Q: What does SevenNet-0 (machine-learned potential) give for a (110) slab of Fe2RuPb intermetallic in Fm-3m (film 8.7 angstroms in thickness)?
A: The surface energy is 0.28 J/m².

Task: estimate the PBEsol result for a (110) slab of manganese cobalt aluminum silicide (MnCoAlSi) in F-43m (film 4.0 angstroms in thickness) (remark: doubtful).
Answer: surface energy 2.38 J/m²

Task: estimate the PBEsol result for a (11-20) slab of B2NP (thickness ≈ 7 Å, indices referred to the ordered cell, As substituted for the outermost P).
Answer: computed smallest direct gap 0.806 eV

Q: What does MACE-MPA-0 (machine-learned potential) give for a neutral Cs vacancy in Cs2PdCl4 in P4/mmm (28-atom cell, from the pure elements)?
A: The defect formation energy is 3.80 eV.

Q: What does PBEsol give for a (101) slab of Mo2Co intermetallic in I4/mcm (film 5.5 angstroms in thickness)?
A: The mean distance to the nearest neighbour is 2.414 Å, the distance between the film's outermost nuclei is 3.927 Å and the shortest distance between two atoms is 2.337 Å.

Task: estimate the PBEsol result for FeTeS in Pmn21.
Answer: energy of formation -0.36 eV per atom

Q: What does PBEsol give for a (100) slab of magnesium nickel fluoride (MgNiF4) in Cmmm (film 13.2 angstroms in thickness)?
A: The largest spin moment on one atom is 1.727 μB.

Task: estimate the r²SCAN result for Al substituting for Rh in RhO2 in P42/mnm (1 in 8).
Answer: density of states within about 0.4 eV of the Fermi level 0.522 states/eV per atom

Q: What does PBEsol give for lanthanum scandium aluminum oxide (La2ScAlO6) in I4/m?
A: The lattice constant a is 5.494 Å, the lattice constant c is 7.852 Å, the density is 6.246 g/cm³, the mean distance to the nearest neighbour is 2.030 Å and the mean distance from La to its 8 nearest neighbours is 2.609 Å.

Q: What does r²SCAN give for palladium nickel iridium silicide (Pd2NiIr5Si8) in Cm?
A: The energy of formation is -0.70 eV per atom.

Q: What does PBE give for TaHfCo3Ga in P-6m2?
A: The density of states within about 0.4 eV of the Fermi level is 1.197 states/eV per atom.

Task: estimate the PBEsol result for a (010) slab of IrCo5 intermetallic in Cmmm (film 10.5 angstroms in thickness).
Answer: surface energy 3.03 J/m²